## Mg2In2Se4S (P-3m1)
HSE results
net magnetization: 0.0 Bohr magnetons per atom

## Ca3Cu8Sn4 (P63mc), (10-12) surface
r²SCAN results
surface formation energy: 1.1 J m⁻²

## Ti3Ag2 (I4/mmm)
r²SCAN results
bulk modulus B_0: 112 GPa

## Sc2Pt5Ga (Cmmm)
r²SCAN results
enthalpy of formation: -1.1 eV per atom

## SbBO3 (C2/c), (111) surface
r2SCAN+rVV10 results
electron affinity at the semilocal level: 2.12 eV
depth of the valence band maximum below the vacuum level in semilocal DFT: 6.01 eV

## Mg2VO3 (P-3m1), (10-12) surface
r2SCAN+U results
surface formation energy: 1.2 J m⁻²

## Ba3Au4Ge4 (Immm)
r²SCAN results
net magnetization: 0.0 Bohr magnetons per atom

## LuOs3B2 (P6/mmm), (10-10) surface
RPBE results
E_ads(N) from RPBE: -1.65 eV

## Mn3Fe2Si3 (P63/mcm)
r²SCAN results
net magnetization: 1.6 Bohr magnetons per atom

## CoNiSi (Pnma)
r²SCAN results
elongation of the crystal's equilibrium form: 1.08
equilibrium crystal shape (ECS) flatness: 1
surface area fraction of the dominant form on the equilibrium crystal shape: 27 %
⟨γ⟩_Wulff: 2.10 J m⁻²
nanoparticle formation energy (size 5 nm): -0.243 eV per atom
Wulff crystal sphericity: 0.96

## Ge2SiO6 (Ibam)
r²SCAN results
separation between the self-trapped electron level and the bottom of the conduction band: 2.36 eV
self-trapping energy of the electron polaron: 0.04 eV

## L12 La3In, (211) surface
r²SCAN results
vacuum work function: 2.9 eV

## Ca3Ir4Ge4 (I-43m), (321) surface
GGA-PBEsol results
surface formation energy: 1.4 J m⁻²

## NdCo9Ga4 (I4/mcm)
r²SCAN results
remark: 4f moments left out; the magnetic order is undecided
net magnetization: 1.0 Bohr magnetons per atom

## MgCdZn2O4 (Pmn21), (100) surface
r²SCAN results
surface formation energy: 1.2 J m⁻²

## LiMg6GaO8 (Fm-3m)
r²SCAN results
shear modulus of elasticity: 124 GPa
elastic modulus (E): 297 GPa

## CaTaPd6 (P4/mmm), (001) surface
r²SCAN results
remark: on the Pd side of (001), next to Pd
dissociation barrier of adsorbed H2S (r2SCAN): 0.11 eV
r2SCAN dissociative adsorption energy of H2S (adjacent fragments): -1.65 eV
r²SCAN transition state energy for dissociative chemisorption of H2S: -0.522 eV

## CdInPSe (R3m), (11-20) surface
r2SCAN+rVV10 results
surface formation energy: 0.7 J m⁻²

## KCdCl3 (Pnma), (011) surface
r2SCAN+rVV10 results
surface formation energy: 0.4 J m⁻²

## Pd2TlTe (Pmma)
r2SCAN+rVV10 results
density ρ: 10.64 g cm⁻³
decomposition energy ΔE_d (compound minus competing phases): 15 meV atom⁻¹
cohesive energy of the solid: 3.74 eV per atom
Fermi-level density of states: 0.44 per eV per atom

## Ga2SiS (I-42d), point defect Co_Ga
the study of a defect (r2SCAN, against HSE06's band edges) results
E_f(defect) at E_F = (E_V + E_C)/2 for the most favorable chemical potentials: 2.36 eV

## Mg2HgSe3 (Cc), neutral Hg vacancy, Hg-rich
r2SCAN+rVV10 results
formation energy E_f: 3.0 eV

## WRu2Zn (Fm-3m)
r²SCAN results
density ρ: 13.36 g cm⁻³
decomposition energy ΔE_d (compound minus competing phases): -88 meV atom⁻¹
cohesive energy of the solid: 5.68 eV per atom
Fermi-level density of states: 0.11 per eV per atom

## Co2Ir (Cm), dilute Li dopant
r²SCAN results
enthalpy of solution of Li: 0.08 eV
E_sol(Li) at the solubility limit: 0.87 eV
change in crystal volume on incorporating a single lithium impurity: 1.1 Å3